DFT results

orthorhombic ordered Mg0.4Hg0.2Zn0.4Te (space group #44), neutral interstitial Hg, 30 atoms/cell
functional: HSE
largest atomic shift in the host crystal: 0.138 Å